Calculated properties

crystal; symmetry; functional; bulk modulus B [GPa]
LaNi2TaO6; R3; HSE06; 144